{"compound": "B6Sb", "space_group": "R-3m", "method": "r2SCAN meta-GGA", "electron effective mass m* [m₀]": 0.21}